First-principles data

Task: estimate the HSE06 ΔSCF on r2SCAN+rVV10 geometries result for an O atom (bonded to N) of intact adsorbed N2O on pristine surface of amorphous InGaZnO<sub>4</sub> (coverage 0.86 per nm²) (remark: not checked against measurements; one small patch, and a learned potential made the glass; less sure, as electrons probably drifted into a level that the hole pulls down).
Answer: ΔE<sub>B</sub>(O 1s) relative to N-bonded O in N<sub>2</sub>O gas 0.04 eV